DFT results

At the GGA-PBE level, the La-first Y$_{3}$Si$_{5}$/Si interface at a doping concentration of 3 × 10²⁰ cm⁻³ shows a work of separation per unit area of 2.76 J/m^2.
At the r²SCAN+rVV10 level, BiAuSr in P4/nmm shows a ΔE$_{f}$ of -0.71 eV atom⁻¹.
According to GGA-PBE, RuTh in Pm-3m has a theoretical density of 12.34 g/cc, an energy relative to competing phases of 198 meV per atom, a cohesive energy per atom of 6.83 eV atom⁻¹ and a DOS(E$_{F}$) of 0.83 per eV per atom.
According to HSE, LiNaTe in Pnma has a computed electronic band gap of 3.16 eV.